Calculated properties

| compound | space group | case | method | result |
|---|---|---|---|---|
| BaGeAs | P-6m2 | - | DFT-LDA | density of states N(E) averaged over approximately E_F ± 0.2 eV 0.452 states/eV per atom; Fermi velocity averaged over the Fermi surface 6.481 10⁵ m/s |
| TaMoN2(11-20) surface | P-3m1 | t_film = 5.7 Å | DFT (PBEsol) | surface formation energy 2.64 J m-2 |